Simulation summary

MoO2Cl2 adsorbed on bare Pt(111) (1.07 nm² cell, gas at 10 Pa) was studied in transition-state theory on r²SCAN+rVV10 (remark: its electronic state is in doubt; the adsorbed molecule has a nearly broken bond), where its base-10 logarithm of the equilibrium fractional coverage of the intact adsorbate at 250 °C, without reactions equals 0.0.
Within LAK on r²SCAN geometries, a Zn atom (bonded to 4 O; 2.47 Å from the defect) at interstitial H (charge +1; as a hydroxyl; nearest metals Ga at 2.5 Å, Zn at 2.5 Å, Zn at 2.5 Å, Zn at 2.6 Å and Zn at 2.9 Å) in amorphous 1:1:4 indium-gallium-zinc oxide (remark: such values missed their lab check; a learned potential made the glass) is found to have a ⁶⁷Zn quadrupole coupling C_Q (eQV_zz/h) of -20.8 MHz.